DFT results

Within HSE06, a Ta-on-Si substitution in zincblende SiGe (an ordered alloy, charge -1, spin 1, about Td symmetry, nucleus: Ta with 4 Ge at 2.52 Å, part of the defect and with the most spin) (remark: transition-metal guests' couplings missed their lab check; much of the isotropic part may be the PAW potential's error; the PAW potential made test molecules' isotropic parts too large; the orbital term is left out, and may be large; the isotropic part lacks core polarization; in a test radical the isotropic part was over 25% off the all-electron value) is found to have a ¹⁸¹Ta hyperfine matrix eigenvalue with the smallest absolute value of -105 MHz, a ¹⁸¹Ta hyperfine matrix eigenvalue with the middle absolute value of -105 MHz and a ¹⁸¹Ta A-tensor principal component with the largest absolute value of -105 MHz. an M-phase (P21/c) Hf0.5Zr0.5O2 (001) film with 6 layers of metal ions and vacuum on both sides (planes alternating Hf and Zr, 2×1 in-plane supercell, unpassivated, 1 Ba substituting Hf plus 1 O vacancy per 53 Å² surface cell, dopants in the second cation layer from the lower-vacuum-level face of the undoped film) was studied in LDA on r2SCAN+rVV10 geometries (remark: the same calculation in r2SCAN+rVV10 missed its lab check), where its ΔE_seg(Ba) relative to the central layer, negative favors segregation equals -1.080 eV per Ba. An N atom (in C6H18N3Ti; bonded to 2 C and Ti) of the adsorbed product of the step Ti(NMe2)4 → Ti(NMe2)3* + NMe2* on bare AlN(10-10) (coverage 1.08 per nm²) was studied in r2SCAN ΔSCF on r2SCAN+rVV10 geometries (remark: its lab check passed, but had no case like this; the product may have lower forms), where its N 1s core ionization energy (relative to the vacuum level of the surface with no adsorbate, calibrated using one experimental peak) equals 402.95 eV, its ΔBE(N 1s) vs. the substrate peak equals 1.85 eV, its N 1s initial-state shift vs. the substrate line equals 1.83 eV and its core-hole screening contribution to the N 1s BE shift relative to the substrate signal equals 0.02 eV. Si solute at the bcc W Σ13 (431)[-111] STGB (substitutional at W site, 3.91 solute atoms/nm²) was studied in r2SCAN + Landauer transport (remark: this method missed its lab check on pure metals' clean boundaries; the solute changed the boundary's structure; the functionals differ widely on the added resistance; may not be converged), where its segregation-induced change in GB specific resistance equals 0.040 fΩ m², its resistance-area product equals 1.52 fΩ m², its average reflection probability R equals 55.6 % and its Landauer conductance divided by cross-sectional area equals 0.3656 ×10¹⁵ S/m². A N–vacancy defect pair (N_O–V_Y) in cubic Y2O3 (space group Ia-3) (charge +1, spin 1/2, on the Y site with 6 O at a mean 2.28 Å, about C1 symmetry, nucleus: Y with 6 O at 2.21 to 2.43 Å and 1 N at 2.87 Å, 2.87 Å from the atom with the most spin) was studied in DD-PBE0 on HSE06 geometries, where its Voronoi spin population of the atom equals 0.006 electrons. the aqueous reaction in which the ClO⁻ anion oxidizes the germanium–silicon bond of the SiGe model cluster GeH(OH)2-SiH3 (reactants plus 3 explicit H2O, etchant conc. 1 M, multistep oxidative route) was studied in PBE0-D3(BJ)/SMD//B3LYP-D4 (remark: this method missed its lab check; only the oxidant's O transfer was searched, and its Cl transfer may be much faster; ωB97M-V's barriers for Ge and SiGe are far above those from measured etch rates), where its largest free energy barrier at 25 °C measured from the reactants or any preceding minimum equals 38.5 kJ/mol and its decadic logarithm of the Eyring–Polanyi rate per bond in s⁻¹ at 25 °C with etchant at 1 mol dm⁻³ equals 6.0. An Al–N defect pair (Al_B–N_B) in hexagonal BN (charge state +2, C1 symmetry, experimental lattice parameters) was studied in HSE06, where its average distance between the defect N atom and 2 neighboring N atoms equals 1.315 Å. an M-phase (P21/c) HfO2 (-111) film with 6 layers of metal ions and vacuum on both sides (with 2 H2O taken up on each face, doped with 1 Al for Hf and 1 interstitial H per 44 Å² cell, dopants in the middle layers) was studied in r2SCAN+rVV10 (remark: not checked against measurements), where its ECN_av(Al) equals 5.5, its mean distance from Al to its bonded neighbours equals 1.938 Å, its mean Al Bader charge equals 2.52 e, its shortest aluminum–hydrogen distance equals 2.23 Å and its avg. bond-vector change (far from dopants) equals 0.02 Å.